First-principles data

When the band of the Zn-O stretch of O bonded to Hf and Zn (one mode per cell) at the reacting site after the step Zn-O-H* + Hf(NMe2)4 → Zn-O-Hf(NMe2)3* + HNMe2 (earlier: ZnMe2 binds at O-H and loses Me as CH4, then H2O replaces the grafted group's Me with OH, releasing CH4) on α-cristobalite SiO2(101) with 4.9 single silanols per nm² (1.6 nm² cell) is calculated with rev-vdW-DF2 (remark: such values missed their lab check in r2SCAN+rVV10; the product may have lower forms), the harmonic normal-mode frequency is 431 cm^-1.